r2SCAN+rVV10 run on LiCuNi2V2O8 (C2/m) finished: bulk modulus K = 138 GPa
r²SCAN run on NbCr4N (No. 129) finished: bulk modulus K = 163 GPa
r²SCAN run on Ca3Si2B15 (No. 65) finished: bulk modulus K = 131 GPa
r²SCAN run on CsSc4As2Te3 (No. 187) finished: bulk modulus K = 55 GPa